Relaxed structures from a DFT study of a neutral Sb atom on Si's site in Br-covered Si(001)-2×1

They can include metastable forms and reference structures, such as a clean host or a free molecule. Learned potentials proposed many of the starting structures, and made any amorphous part.

A slab (Br16H32SbSi223, net moment 1 μB), relaxed in r2SCAN+rVV10 with the first 64 atoms held:
272
Lattice="15.3748 0 0 0 15.3748 0 0 0 32.5" pbc="T T F"
H 1.133 1.922 6
H 2.711 1.922 6
H 4.977 1.922 6
H 6.554 1.922 6
H 8.82 1.922 6
H 10.398 1.922 6
H 12.664 1.922 6
H 14.242 1.922 6
H 1.133 5.766 6
H 2.711 5.766 6
H 4.977 5.766 6
H 6.554 5.766 6
H 8.82 5.766 6
H 10.398 5.766 6
H 12.664 5.766 6
H 14.242 5.766 6
H 1.133 9.609 6
H 2.711 9.609 6
H 4.977 9.609 6
H 6.554 9.609 6
H 8.82 9.609 6
H 10.398 9.609 6
H 12.664 9.609 6
H 14.242 9.609 6
H 1.133 13.453 6
H 2.711 13.453 6
H 4.977 13.453 6
H 6.554 13.453 6
H 8.82 13.453 6
H 10.398 13.453 6
H 12.664 13.453 6
H 14.242 13.453 6
Si 0 1.922 6.968
Si 3.844 1.922 6.968
Si 7.687 1.922 6.968
Si 11.531 1.922 6.968
Si 0 5.766 6.968
Si 3.844 5.766 6.968
Si 7.687 5.766 6.968
Si 11.531 5.766 6.968
Si 0 9.609 6.968
Si 3.844 9.609 6.968
Si 7.687 9.609 6.968
Si 11.531 9.609 6.968
Si 0 13.453 6.968
Si 3.844 13.453 6.968
Si 7.687 13.453 6.968
Si 11.531 13.453 6.968
Si 0 0 8.327
Si 3.844 0 8.327
Si 7.687 0 8.327
Si 11.531 0 8.327
Si 0 3.844 8.327
Si 3.844 3.844 8.327
Si 7.687 3.844 8.327
Si 11.531 3.844 8.327
Si 0 7.687 8.327
Si 3.844 7.687 8.327
Si 7.687 7.687 8.327
Si 11.531 7.687 8.327
Si 0 11.531 8.327
Si 3.844 11.531 8.327
Si 7.687 11.531 8.327
Si 11.531 11.531 8.327
Si 1.922 0 9.681
Si 5.766 0 9.688
Si 9.609 0 9.681
Si 13.453 0 9.687
Si 1.922 3.844 9.681
Si 5.766 3.844 9.688
Si 9.609 3.844 9.681
Si 13.453 3.844 9.687
Si 1.922 7.687 9.681
Si 5.766 7.687 9.687
Si 9.609 7.687 9.681
Si 13.453 7.687 9.687
Si 1.922 11.531 9.681
Si 5.766 11.531 9.688
Si 9.609 11.531 9.681
Si 13.453 11.531 9.687
Si 1.922 1.922 11.037
Si 5.766 1.922 11.049
Si 9.609 1.922 11.037
Si 13.453 1.922 11.047
Si 1.922 5.766 11.037
Si 5.765 5.766 11.049
Si 9.609 5.766 11.037
Si 13.453 5.766 11.048
Si 1.922 9.609 11.037
Si 5.765 9.609 11.049
Si 9.609 9.609 11.037
Si 13.453 9.609 11.048
Si 1.922 13.453 11.037
Si 5.766 13.453 11.049
Si 9.609 13.453 11.037
Si 13.453 13.453 11.047
Si 0.006 1.922 12.4
Si 3.837 1.922 12.402
Si 7.694 1.921 12.402
Si 11.525 1.923 12.401
Si 0.006 5.766 12.401
Si 3.837 5.766 12.402
Si 7.694 5.765 12.402
Si 11.525 5.766 12.401
Si 0.006 9.609 12.401
Si 3.837 9.61 12.402
Si 7.694 9.609 12.402
Si 11.525 9.61 12.401
Si 0.006 13.452 12.4
Si 3.837 13.453 12.402
Si 7.694 13.453 12.402
Si 11.525 13.453 12.401
Si 0.009 0 13.758
Si 3.834 0 13.761
Si 7.699 0 13.762
Si 11.522 0 13.759
Si 0.009 3.844 13.76
Si 3.833 3.844 13.761
Si 7.698 3.843 13.761
Si 11.521 3.844 13.76
Si 0.009 7.687 13.76
Si 3.833 7.688 13.761
Si 7.698 7.687 13.761
Si 11.521 7.688 13.76
Si 0.009 11.53 13.76
Si 3.833 11.532 13.761
Si 7.698 11.531 13.761
Si 11.521 11.532 13.76
Si 1.92 0 15.138
Si 5.766 0 15.099
Si 9.613 0 15.141
Si 13.453 0 15.097
Si 1.92 3.844 15.14
Si 5.765 3.843 15.098
Si 9.61 3.844 15.141
Si 13.453 3.844 15.099
Si 1.92 7.687 15.141
Si 5.765 7.687 15.099
Si 9.61 7.687 15.141
Si 13.452 7.687 15.099
Si 1.92 11.531 15.14
Si 5.765 11.532 15.098
Si 9.61 11.531 15.141
Si 13.453 11.531 15.099
Si 5.766 1.922 16.45
Si 13.453 1.921 16.448
Si 5.765 5.765 16.449
Si 13.452 5.765 16.449
Si 5.765 9.61 16.449
Si 13.452 9.609 16.449
Si 5.766 13.453 16.45
Si 13.453 13.454 16.448
Si 1.919 1.921 16.506
Si 9.613 1.922 16.509
Si 1.919 5.766 16.509
Si 9.611 5.766 16.509
Si 1.919 9.609 16.509
Si 9.611 9.609 16.509
Si 1.919 13.453 16.506
Si 9.613 13.453 16.509
Si 3.871 1.922 17.834
Si 7.66 1.92 17.836
Si 11.566 1.923 17.84
Si 15.341 1.921 17.838
Si 3.873 5.765 17.836
Si 7.656 5.765 17.836
Si 11.563 5.765 17.84
Si 15.341 5.766 17.84
Si 3.873 9.61 17.836
Si 7.656 9.61 17.836
Si 11.563 9.61 17.84
Si 15.341 9.609 17.84
Si 3.872 13.453 17.834
Si 7.659 13.455 17.836
Si 11.566 13.451 17.84
Si 15.342 13.454 17.838
Si 3.885 0 19.192
Si 7.642 0 19.198
Si 11.577 0 19.196
Si 15.327 0 19.2
Si 3.884 3.842 19.194
Si 7.648 3.842 19.194
Si 11.582 3.845 19.203
Si 15.326 3.842 19.197
Si 3.886 7.687 19.194
Si 7.64 7.688 19.193
Si 11.578 7.687 19.199
Si 15.324 7.687 19.201
Si 3.885 11.532 19.194
Si 7.648 11.533 19.194
Si 11.582 11.53 19.203
Si 15.326 11.533 19.197
Si 1.922 0 20.463
Si 9.612 0 20.461
Si 1.917 3.843 20.461
Si 9.613 3.846 20.466
Si 1.919 7.687 20.46
Si 9.608 7.688 20.457
Si 1.917 11.532 20.461
Si 9.612 11.529 20.466
Si 5.759 0 20.641
Si 13.45 0 20.649
Si 5.768 3.834 20.634
Si 5.764 7.687 20.641
Si 5.768 11.54 20.634
Si 13.458 3.848 20.657
Si 13.449 7.687 20.656
Si 13.458 11.527 20.657
Si 1.921 1.922 21.79
Si 9.61 1.922 21.79
Si 1.912 5.766 21.787
Si 9.61 5.776 21.79
Si 1.912 9.609 21.787
Si 9.61 9.599 21.791
Si 1.921 13.453 21.79
Si 9.61 13.453 21.791
Si 5.759 1.919 22.036
Si 13.45 1.922 22.044
Si 5.761 5.755 22.02
Si 5.762 9.619 22.02
Si 5.759 13.456 22.036
Si 13.45 13.453 22.044
Si 13.457 5.771 22.058
Si 13.457 9.604 22.058
Si 7.777 5.712 23.245
Si 7.777 9.662 23.247
Si 0.095 1.92 23.279
Si 3.744 1.924 23.283
Si 7.777 1.902 23.271
Si 11.433 1.924 23.286
Si 3.75 5.749 23.254
Si 0.106 5.782 23.306
Si 11.425 5.758 23.283
Si 0.106 9.593 23.306
Si 3.75 9.626 23.254
Si 11.425 9.617 23.284
Si 0.095 13.455 23.279
Si 3.744 13.451 23.283
Si 7.778 13.472 23.271
Si 11.433 13.451 23.286
Si 0.717 0 24.492
Si 3.129 0 24.49
Si 8.405 0 24.492
Si 10.816 0 24.492
Si 0.707 3.842 24.488
Si 3.119 3.846 24.495
Si 8.382 3.817 24.473
Si 10.794 3.839 24.498
Si 0.796 7.687 24.533
Si 3.212 7.687 24.453
Si 10.919 7.688 24.525
Si 0.707 11.533 24.488
Si 3.119 11.529 24.495
Si 10.794 11.536 24.499
Si 8.381 11.558 24.474
Sb 8.274 7.687 24.93
Br 4.227 7.688 26.435
Br 7.599 3.92 26.546
Br 11.956 7.688 26.481
Br 7.598 11.457 26.546
Br 3.871 0 26.583
Br 7.676 0.001 26.589
Br 11.559 0 26.585
Br 15.367 0 26.591
Br 15.306 3.843 26.569
Br 3.812 3.863 26.603
Br 11.477 3.863 26.61
Br 3.811 11.512 26.603
Br 11.476 11.513 26.61
Br 15.305 11.532 26.569
Br 0.262 7.687 26.69
Br 8.214 7.7 27.615

A slab (Br16H32SbSi223, net moment 0.9 μB), relaxed in r2SCAN+rVV10 with the first 64 atoms held:
272
Lattice="15.3748 0 0 0 15.3748 0 0 0 32.5" pbc="T T F"
H 1.133 1.922 6
H 2.711 1.922 6
H 4.977 1.922 6
H 6.554 1.922 6
H 8.82 1.922 6
H 10.398 1.922 6
H 12.664 1.922 6
H 14.242 1.922 6
H 1.133 5.766 6
H 2.711 5.766 6
H 4.977 5.766 6
H 6.554 5.766 6
H 8.82 5.766 6
H 10.398 5.766 6
H 12.664 5.766 6
H 14.242 5.766 6
H 1.133 9.609 6
H 2.711 9.609 6
H 4.977 9.609 6
H 6.554 9.609 6
H 8.82 9.609 6
H 10.398 9.609 6
H 12.664 9.609 6
H 14.242 9.609 6
H 1.133 13.453 6
H 2.711 13.453 6
H 4.977 13.453 6
H 6.554 13.453 6
H 8.82 13.453 6
H 10.398 13.453 6
H 12.664 13.453 6
H 14.242 13.453 6
Si 0 1.922 6.968
Si 3.844 1.922 6.968
Si 7.687 1.922 6.968
Si 11.531 1.922 6.968
Si 0 5.766 6.968
Si 3.844 5.766 6.968
Si 7.687 5.766 6.968
Si 11.531 5.766 6.968
Si 0 9.609 6.968
Si 3.844 9.609 6.968
Si 7.687 9.609 6.968
Si 11.531 9.609 6.968
Si 0 13.453 6.968
Si 3.844 13.453 6.968
Si 7.687 13.453 6.968
Si 11.531 13.453 6.968
Si 0 0 8.327
Si 3.844 0 8.327
Si 7.687 0 8.327
Si 11.531 0 8.327
Si 0 3.844 8.327
Si 3.844 3.844 8.327
Si 7.687 3.844 8.327
Si 11.531 3.844 8.327
Si 0 7.687 8.327
Si 3.844 7.687 8.327
Si 7.687 7.687 8.327
Si 11.531 7.687 8.327
Si 0 11.531 8.327
Si 3.844 11.531 8.327
Si 7.687 11.531 8.327
Si 11.531 11.531 8.327
Si 1.922 0 9.682
Si 5.766 0 9.687
Si 9.609 0 9.681
Si 13.453 0.001 9.686
Si 1.922 3.843 9.682
Si 5.766 3.843 9.687
Si 9.609 3.844 9.681
Si 13.453 3.844 9.687
Si 1.922 7.688 9.682
Si 5.766 7.687 9.687
Si 9.609 7.687 9.681
Si 13.453 7.688 9.687
Si 1.922 11.531 9.681
Si 5.766 11.531 9.687
Si 9.609 11.531 9.681
Si 13.453 11.531 9.686
Si 1.922 1.921 11.039
Si 5.766 1.922 11.048
Si 9.609 1.922 11.038
Si 13.453 1.922 11.048
Si 1.922 5.766 11.038
Si 5.766 5.766 11.048
Si 9.609 5.765 11.038
Si 13.453 5.765 11.047
Si 1.922 9.61 11.039
Si 5.766 9.609 11.048
Si 9.609 9.609 11.038
Si 13.453 9.61 11.048
Si 1.922 13.453 11.038
Si 5.766 13.452 11.048
Si 9.609 13.453 11.037
Si 13.451 13.454 11.045
Si 0.006 1.921 12.402
Si 3.839 1.921 12.402
Si 7.694 1.921 12.403
Si 11.525 1.921 12.401
Si 0.006 5.766 12.401
Si 3.838 5.765 12.402
Si 7.694 5.765 12.402
Si 11.525 5.765 12.401
Si 0.005 9.61 12.402
Si 3.838 9.609 12.402
Si 7.694 9.609 12.403
Si 11.525 9.609 12.402
Si 0.004 13.453 12.398
Si 3.839 13.452 12.402
Si 7.694 13.453 12.402
Si 11.524 13.453 12.4
Si 3.837 -0.001 13.762
Si 7.699 -0.001 13.761
Si 11.521 -0.001 13.76
Si 0.008 3.844 13.76
Si 3.835 3.843 13.761
Si 7.698 3.844 13.761
Si 11.522 3.843 13.76
Si 0.008 7.687 13.76
Si 3.835 7.687 13.761
Si 7.698 7.687 13.761
Si 11.522 7.687 13.76
Si 0.007 11.535 13.759
Si 3.836 11.531 13.761
Si 7.698 11.531 13.761
Si 11.521 11.531 13.76
Si 0.008 15.372 13.759
Si 9.611 -0.001 15.141
Si 1.921 3.843 15.137
Si 5.766 3.843 15.1
Si 9.611 3.842 15.139
Si 13.452 3.843 15.1
Si 1.92 7.688 15.137
Si 5.767 7.688 15.1
Si 9.61 7.687 15.139
Si 13.452 7.686 15.1
Si 1.92 11.535 15.134
Si 5.768 11.532 15.102
Si 9.611 11.531 15.141
Si 13.451 11.532 15.099
Si 1.921 15.371 15.135
Si 5.769 15.373 15.102
Si 13.452 15.372 15.099
Si 13.452 1.919 16.449
Si 13.451 9.609 16.449
Si 1.917 1.918 16.498
Si 5.768 1.921 16.452
Si 9.612 1.921 16.508
Si 1.92 5.766 16.505
Si 5.766 5.766 16.45
Si 9.613 5.764 16.508
Si 13.451 5.764 16.453
Si 1.915 9.614 16.497
Si 5.767 9.609 16.452
Si 9.611 9.608 16.508
Si 1.928 13.453 16.506
Si 5.771 13.453 16.457
Si 9.613 13.452 16.512
Si 13.453 13.452 16.453
Si 3.867 1.914 17.827
Si 7.662 1.916 17.841
Si 11.563 1.921 17.841
Si 15.344 1.916 17.834
Si 3.873 5.767 17.836
Si 7.659 5.763 17.836
Si 11.561 5.765 17.846
Si 15.343 5.763 17.838
Si 3.864 9.622 17.825
Si 7.662 9.61 17.84
Si 11.562 9.61 17.842
Si 15.343 9.61 17.835
Si 3.88 13.455 17.844
Si 7.664 13.451 17.846
Si 11.563 13.453 17.846
Si 15.349 13.45 17.833
Si 3.894 0.004 19.203
Si 7.653 -0.001 19.206
Si 11.582 0.002 19.204
Si 3.87 3.834 19.181
Si 7.65 3.843 19.193
Si 11.58 3.841 19.203
Si 15.324 3.837 19.193
Si 3.868 7.702 19.178
Si 7.648 7.683 19.192
Si 11.576 7.688 19.204
Si 15.323 7.688 19.194
Si 3.893 11.532 19.201
Si 7.652 11.527 19.206
Si 11.582 11.529 19.203
Si 15.337 11.531 19.194
Si 15.337 15.369 19.193
Si 9.618 0.001 20.476
Si 1.912 3.836 20.46
Si 9.612 3.823 20.471
Si 1.91 7.693 20.46
Si 9.607 7.701 20.472
Si 1.926 11.532 20.465
Si 9.619 11.525 20.476
Si 1.925 15.372 20.465
Si 5.753 3.809 20.61
Si 5.752 7.724 20.607
Si 5.772 11.534 20.649
Si 13.464 11.534 20.644
Si 13.467 15.367 20.643
Si 5.776 -0.001 20.652
Si 13.455 3.842 20.653
Si 13.454 7.684 20.653
Si 1.922 1.918 21.791
Si 9.627 1.919 21.818
Si 1.876 5.764 21.777
Si 9.686 5.761 21.771
Si 1.922 9.611 21.791
Si 9.623 9.607 21.817
Si 1.929 13.452 21.795
Si 9.625 13.45 21.801
Si 5.598 5.771 21.902
Si 13.475 1.912 22.036
Si 13.472 9.613 22.036
Si 5.768 13.453 22.044
Si 13.466 13.45 22.041
Si 5.773 1.922 22.054
Si 13.458 5.762 22.051
Si 5.768 9.612 22.051
Si 0.107 1.921 23.293
Si 3.749 1.911 23.276
Si 7.798 1.874 23.304
Si 11.47 1.896 23.287
Si 0.089 5.766 23.309
Si 3.69 5.764 23.259
Si 11.454 5.758 23.317
Si 0.105 9.61 23.291
Si 3.747 9.616 23.277
Si 11.464 9.626 23.287
Si 7.791 9.653 23.3
Si 11.454 13.446 23.288
Si 0.104 13.453 23.284
Si 3.753 13.451 23.289
Si 7.79 13.453 23.274
Sb 7.699 5.763 23.428
Si 0.734 3.839 24.509
Si 3.144 3.834 24.476
Si 10.911 3.804 24.525
Si 0.729 7.692 24.507
Si 3.139 7.694 24.477
Si 10.9 7.715 24.521
Si 0.72 11.534 24.497
Si 3.131 11.531 24.499
Si 10.828 11.535 24.504
Si 8.419 11.561 24.499
Si 8.424 15.34 24.501
Si 0.72 15.372 24.497
Si 3.131 15.371 24.498
Si 10.832 15.361 24.504
Si 8.519 7.889 24.648
Si 8.532 3.636 24.653
Br 3.977 3.855 26.538
Br 3.957 7.668 26.544
Br 3.86 0.006 26.598
Br 11.544 -0.001 26.609
Br 15.351 -0.001 26.592
Br 0.083 3.84 26.634
Br 11.715 3.846 26.593
Br 0.063 7.695 26.628
Br 11.688 7.679 26.595
Br 3.862 11.52 26.597
Br 11.546 11.523 26.607
Br 15.354 11.534 26.592
Br 7.667 11.551 26.591
Br 7.665 15.345 26.59
Br 7.832 3.752 26.748
Br 7.811 7.76 26.74

A slab (Br16H32SbSi223), relaxed in r2SCAN+rVV10 with the first 64 atoms held:
272
Lattice="15.3748 0 0 0 15.3748 0 0 0 32.5" pbc="T T F"
H 1.133 1.922 6
H 2.711 1.922 6
H 4.977 1.922 6
H 6.554 1.922 6
H 8.82 1.922 6
H 10.398 1.922 6
H 12.664 1.922 6
H 14.242 1.922 6
H 1.133 5.766 6
H 2.711 5.766 6
H 4.977 5.766 6
H 6.554 5.766 6
H 8.82 5.766 6
H 10.398 5.766 6
H 12.664 5.766 6
H 14.242 5.766 6
H 1.133 9.609 6
H 2.711 9.609 6
H 4.977 9.609 6
H 6.554 9.609 6
H 8.82 9.609 6
H 10.398 9.609 6
H 12.664 9.609 6
H 14.242 9.609 6
H 1.133 13.453 6
H 2.711 13.453 6
H 4.977 13.453 6
H 6.554 13.453 6
H 8.82 13.453 6
H 10.398 13.453 6
H 12.664 13.453 6
H 14.242 13.453 6
Si 0 1.922 6.968
Si 3.844 1.922 6.968
Si 7.687 1.922 6.968
Si 11.531 1.922 6.968
Si 0 5.766 6.968
Si 3.844 5.766 6.968
Si 7.687 5.766 6.968
Si 11.531 5.766 6.968
Si 0 9.609 6.968
Si 3.844 9.609 6.968
Si 7.687 9.609 6.968
Si 11.531 9.609 6.968
Si 0 13.453 6.968
Si 3.844 13.453 6.968
Si 7.687 13.453 6.968
Si 11.531 13.453 6.968
Si 0 0 8.327
Si 3.844 0 8.327
Si 7.687 0 8.327
Si 11.531 0 8.327
Si 0 3.844 8.327
Si 3.844 3.844 8.327
Si 7.687 3.844 8.327
Si 11.531 3.844 8.327
Si 0 7.687 8.327
Si 3.844 7.687 8.327
Si 7.687 7.687 8.327
Si 11.531 7.687 8.327
Si 0 11.531 8.327
Si 3.844 11.531 8.327
Si 7.687 11.531 8.327
Si 11.531 11.531 8.327
Si 1.922 0 9.681
Si 5.766 0 9.687
Si 9.609 0 9.681
Si 13.453 0.001 9.685
Si 1.922 3.844 9.682
Si 5.766 3.844 9.687
Si 9.609 3.843 9.682
Si 13.453 3.844 9.686
Si 1.922 7.688 9.682
Si 5.766 7.687 9.687
Si 9.609 7.688 9.682
Si 13.453 7.687 9.686
Si 1.922 11.531 9.681
Si 5.766 11.531 9.687
Si 9.609 11.531 9.681
Si 13.453 11.53 9.685
Si 1.922 1.922 11.039
Si 5.766 1.922 11.048
Si 9.61 1.922 11.038
Si 13.453 1.922 11.047
Si 1.921 5.766 11.038
Si 5.766 5.766 11.048
Si 9.61 5.765 11.038
Si 13.453 5.766 11.047
Si 1.921 9.609 11.039
Si 5.765 9.609 11.048
Si 9.609 9.609 11.039
Si 13.453 9.609 11.047
Si 1.922 13.453 11.038
Si 5.766 13.453 11.047
Si 9.609 13.453 11.038
Si 13.453 13.453 11.043
Si 0.006 1.922 12.403
Si 3.838 1.921 12.403
Si 7.693 1.921 12.403
Si 11.526 1.921 12.402
Si 0.005 5.766 12.402
Si 3.837 5.765 12.402
Si 7.694 5.766 12.402
Si 11.526 5.765 12.402
Si 0.005 9.61 12.402
Si 3.838 9.61 12.403
Si 7.693 9.61 12.403
Si 11.525 9.609 12.403
Si 0.004 13.453 12.398
Si 3.838 13.453 12.402
Si 7.693 13.453 12.402
Si 11.528 13.452 12.398
Si 3.834 -0.001 13.761
Si 7.697 0 13.761
Si 0.008 3.845 13.761
Si 3.834 3.843 13.761
Si 7.698 3.844 13.761
Si 11.523 3.844 13.761
Si 0.008 7.688 13.761
Si 3.833 7.687 13.761
Si 7.697 7.688 13.761
Si 11.523 7.687 13.761
Si 0.006 11.534 13.758
Si 3.834 11.532 13.761
Si 7.697 11.532 13.761
Si 11.524 11.533 13.759
Si 0.007 15.373 13.759
Si 11.525 15.372 13.758
Si 13.453 -0.001 15.102
Si 1.921 3.844 15.139
Si 5.766 3.842 15.099
Si 9.611 3.843 15.139
Si 13.453 3.844 15.102
Si 1.921 7.688 15.139
Si 5.765 7.689 15.099
Si 9.61 7.688 15.139
Si 13.452 7.687 15.103
Si 1.918 11.536 15.134
Si 5.766 11.533 15.101
Si 9.612 11.536 15.135
Si 13.453 11.532 15.102
Si 1.919 15.37 15.135
Si 5.765 15.372 15.101
Si 9.613 15.37 15.135
Si 5.766 5.766 16.449
Si 1.913 1.917 16.5
Si 5.766 1.921 16.452
Si 9.619 1.915 16.5
Si 13.453 1.922 16.454
Si 1.918 5.766 16.508
Si 9.614 5.765 16.508
Si 13.453 5.766 16.455
Si 1.912 9.616 16.5
Si 5.765 9.61 16.452
Si 9.618 9.614 16.5
Si 13.452 9.609 16.454
Si 1.921 13.453 16.509
Si 5.766 13.453 16.459
Si 9.61 13.453 16.509
Si 13.453 13.453 16.455
Si 3.865 1.908 17.828
Si 7.668 1.904 17.827
Si 11.564 1.921 17.843
Si 15.343 1.919 17.843
Si 3.873 5.768 17.835
Si 7.658 5.763 17.835
Si 11.561 5.767 17.845
Si 15.345 5.764 17.845
Si 3.864 9.627 17.827
Si 7.666 9.623 17.828
Si 11.562 9.612 17.843
Si 15.342 9.61 17.843
Si 3.871 13.455 17.845
Si 7.66 13.45 17.845
Si 11.559 13.455 17.842
Si 15.346 13.451 17.842
Si 3.885 0.002 19.207
Si 11.576 0 19.203
Si 3.855 3.833 19.176
Si 7.678 3.828 19.174
Si 11.58 3.844 19.203
Si 15.326 3.841 19.203
Si 3.853 7.703 19.174
Si 7.676 7.698 19.176
Si 11.579 7.69 19.203
Si 15.326 7.687 19.203
Si 3.884 11.534 19.207
Si 7.646 11.529 19.207
Si 11.575 11.534 19.202
Si 15.329 11.531 19.202
Si 7.648 15.371 19.207
Si 15.331 15.372 19.202
Si 1.92 0 20.475
Si 5.769 3.684 20.547
Si 1.912 3.837 20.48
Si 9.619 3.836 20.48
Si 1.912 7.695 20.479
Si 9.619 7.694 20.48
Si 5.763 7.848 20.547
Si 1.917 11.533 20.475
Si 9.611 11.532 20.475
Si 9.614 15.373 20.475
Si 13.453 11.535 20.648
Si 13.453 15.371 20.648
Si 13.454 3.842 20.658
Si 13.452 7.689 20.658
Si 5.765 11.545 20.653
Si 5.766 15.361 20.653
Si 1.914 1.919 21.811
Si 9.619 1.918 21.811
Si 1.874 5.766 21.799
Si 9.657 5.765 21.799
Si 1.912 9.613 21.811
Si 9.617 9.612 21.812
Si 1.919 13.454 21.803
Si 9.612 13.452 21.804
Si 13.454 1.914 22.041
Si 13.452 9.618 22.041
Si 13.453 13.453 22.047
Si 5.767 1.884 22.073
Sb 5.766 5.766 22.086
Si 13.453 5.766 22.054
Si 5.764 9.648 22.073
Si 5.766 13.453 22.056
Si 0.084 1.914 23.296
Si 3.738 1.914 23.302
Si 7.796 1.918 23.304
Si 11.45 1.908 23.296
Si 0.077 5.767 23.316
Si 11.454 5.764 23.316
Si 0.082 9.623 23.296
Si 3.735 9.613 23.302
Si 7.793 9.618 23.303
Si 11.447 9.617 23.296
Si 0.093 13.455 23.292
Si 3.745 13.453 23.29
Si 7.786 13.453 23.292
Si 11.438 13.451 23.291
Si 3.566 5.766 23.413
Si 7.965 5.765 23.414
Si 0.676 3.829 24.526
Si 10.859 3.825 24.525
Si 0.672 7.707 24.525
Si 10.855 7.702 24.526
Si 0.709 11.54 24.508
Si 3.12 11.54 24.507
Si 8.409 11.541 24.51
Si 10.821 11.536 24.508
Si 0.711 15.37 24.509
Si 3.122 15.365 24.509
Si 8.411 15.366 24.509
Si 10.822 15.366 24.509
Si 3.081 3.791 24.564
Si 8.454 3.792 24.567
Si 3.078 7.739 24.566
Si 8.45 7.74 24.564
Br 15.358 0.002 26.608
Br 3.841 3.824 26.648
Br 11.587 3.837 26.623
Br 15.325 3.844 26.624
Br 7.691 7.707 26.649
Br 11.581 7.687 26.624
Br 15.319 7.695 26.623
Br 3.861 11.536 26.601
Br 7.671 11.537 26.606
Br 11.551 11.529 26.607
Br 15.355 11.536 26.608
Br 3.863 15.369 26.604
Br 7.674 15.37 26.605
Br 11.553 15.37 26.607
Br 7.695 3.824 26.651
Br 3.837 7.707 26.65
